Within HSE06+D3(BJ), ScSb3Se2Te4 (Pm) (remark: doubtful) is found to have an electron band mass of 0.25 mₑ. intermetallic Ti3ZnAlIn (I4/mmm) was studied in HSE06, where its ΔHf equals -0.26 eV per atom.